DFT results

| Compound | Symmetry | Case | Functional | Remark | Defect formation energy [eV] |
|---|---|---|---|---|---|
| Ga2NAs | Pm | neutral As vacancy defect (v_As) (site 3 of 3), vs. pure elements, 24 atoms/cell | MACE-MPA-0 (machine-learned potential) | - | 1.41 |
| Mg3In2SnO8 (magnesium indium tin oxide) | Cm | neutral Li in an interstitial position (Li_i), vs. pure elements, 28 atoms/cell | AM05 | doubtful: it includes the strain energy of another functional's geometry | -0.18 |
| Sc2SbTe | R3m | neutral Te vacancy, 28-atom cell, from the pure elements | DFT (LDA) | doubtful: it includes the strain energy of another functional's geometry | 4.14 |
| Ti7CN6 | C2/m | neutral N vacancy defect (v_N) (site 1 of 3), vs. pure elements, 42 atoms/cell | DFT-PBEsol | - | 2.82 |
| intermetallic Y2Ga3Al3 | Pmmm | neutral Al-on-Y antisite (Al_Y), vs. pure elements, 32 atoms/cell | DFT-HSE06 | doubtful: it includes the strain energy of another functional's geometry | 3.05 |
| Zr2CuP (zirconium copper phosphide) | Amm2 | neutral Zr vacancy defect (v_Zr) (next to 4 Cu and 3 P), vs. pure elements, 28 atoms/cell | DFT-HSE06 | doubtful: it includes the strain energy of another functional's geometry | 3.50 |
| TiIr2Co3Al2 | P-4m2 | neutral Co vacancy (14-fold site), 32-atom cell, from the pure elements | r2SCAN+rVV10 | doubtful: it includes the strain energy of another functional's geometry | 1.06 |
| intermetallic Pd9Au2Ag | P4/mmm | neutral Au vacancy defect (v_Au), vs. pure elements, 24 atoms/cell | r2SCAN-L | doubtful: it includes the strain energy of another functional's geometry | 1.31 |